Computed values

reaction of [Ba(H₂O)₉]²⁺ with NO₃⁻ in water to give [Ba(NO₃)(H₂O)₈]⁺ and H₂O, ligand, in any protonation state: nitrate
functional: r2SCAN-D4/SMD//B3LYP-D4 with 12 explicit outer waters
remark: the same calculation in ωB97M-V/SMD missed its lab check; the method's mean absolute error on like measurements is 1.9 log units
log10 of the binding constant at 25 °C: 2.5

ligand exchange [Mn(H₂O)₆]²⁺ + C₆H₄O₂²⁻ ⇄ [Mn(C₆H₄O₂)(H₂O)₄]⁰ + 2 H₂O in aqueous medium, ligand, in any protonation state: catecholate
functional: ωB97M-V/SMD//B3LYP-D4 with no outer waters
remark: this method missed its lab check; the method's mean absolute error on like measurements is 8.1 log units
log10 of the binding constant at 25 °C: 22.4
standard Gibbs energy of reaction at 25 °C: -128.1 kJ/mol

reaction of [Zn(H₂O)₆]²⁺ with C₃H₅O₃⁻ in water to give [Zn(C₃H₅O₃)(H₂O)₅]⁺ and H₂O, ligand, in any protonation state: L-lactate
functional: DLPNO-CCSD(T)/CBS//B3LYP-D4 plus ωB97M-V/SMD solvation with no outer waters
remark: the same calculation in ωB97M-V/SMD missed its lab check; the method's mean absolute error on like measurements is 9.5 log units
log10 of the binding constant at 25 °C: 5.4

formation of [Bi(NH₃)₆(H₂O)]³⁺ from [Bi(NH₃)₅(H₂O)₂]³⁺ and NH₃ in water with loss of H₂O
functional: ωB97M-V/C-PCM//B3LYP-D4 with no outer waters
remark: the same calculation in ωB97M-V/SMD missed its lab check
log10 of the binding constant at 25 °C: 1.2

the aqueous equilibrium [HfCl(H2O)7]³⁺ + Cl⁻ ⇌ [HfCl2(H2O)5]²⁺ + 2 H2O
functional: r2SCAN-D4/SMD//B3LYP-D4 with no outer waters
remark: the same calculation in ωB97M-V/SMD missed its lab check; the method's mean absolute error on like measurements is 8.8 log units
log10 of the binding constant at 25 °C: 8.9

the aqueous equilibrium [Ru(H2O)6]²⁺ + C2H2N3⁻ ⇌ [Ru(C2H2N3)(H2O)5]⁺ + H2O, ligand, in any protonation state: 1,2,4-triazole
functional: ωB97M-V/SMD//B3LYP-D4 with no outer waters
remark: this method missed its lab check; the method's mean absolute error on like measurements is 8.1 log units
log10 of the binding constant at 25 °C: 15.5
standard Gibbs energy of reaction at 25 °C: -88.2 kJ/mol

conversion of aqueous [Ni(H₂O)₆]²⁺ to [Ni(C₅H₇O₂)(H₂O)₄]⁺ with uptake of one C₅H₇O₂⁻ and loss of 2 H₂O, ligand, in any protonation state: acetylacetonate
functional: PBE0-D3(BJ)/SMD//B3LYP-D4 with no outer waters
remark: the same calculation in ωB97M-V/SMD missed its lab check; the method's mean absolute error on like measurements is 8.8 log units
log10 of the binding constant at 25 °C: 16.4

conversion of [Cd(H₂O)₇]²⁺ to [Cd(C₆H₅N₃)(H₂O)₅]²⁺ in water with uptake of one C₆H₅N₃ and loss of 2 H₂O, ligand, in any protonation state: benzotriazole
functional: ωB97M-V/C-PCM//B3LYP-D4 with no outer waters
remark: the same calculation in ωB97M-V/SMD missed its lab check
log10 of the binding constant at 25 °C: 1.9